Calculated properties

Task: estimate the PET-OMat-S (machine-learned potential) result for MgCd3S2Se2 (R3m).
Answer: average volume per atom 21.6 Å³/atom

Q: What does PBEsol give for K1 Li2 S4 Sb1 (I$\bar{4}$2m)?
A: The compression modulus is 27 GPa.

Task: estimate the HSE06 result for Al1 In2 Ti3 (P4/mmm).
Answer: average volume per atom 17.9 Å³/atom

Task: estimate the r²SCAN result for Sc1 Sr1 Te3 (C2/m).
Answer: G$_{VRH}$ 13.22 GPa, Young's modulus E in the Hill approximation 34.39 GPa, highest zone-center phonon frequency of the computed cell 209.8 cm⁻¹, Hill-averaged Poisson ratio 0.301, isotropic aggregate V$_P$ 3.173 km/s and isotropic aggregate V$_S$ 1.694 km/s